Calculated properties

r²SCAN+rVV10 on r²SCAN geometries run on interstitial Zn in amorphous ZrSiO4, total charge +1, EF halfway between the band edges, sample mean over cells with the metal at each cell's lowest-energy site (remark: not checked against measurements; a learned potential made the glass; charge or spin leaves the guest in some cells) finished: formation energy in the Zn-rich limit (bulk Zn reference) = 0.36 eV, E_sol (ref. free Zn atom) = -1.32 eV